DFT results

compound; symmetry; system; functional; electron effective mass [m_0]
rhombohedral Mg4Zn4S5Se3; R3m; -; GGA-PBEsol; 0.18
tetragonal Ge2HfZrO6; I4mm; at 6 GPa; r²SCAN; 0.45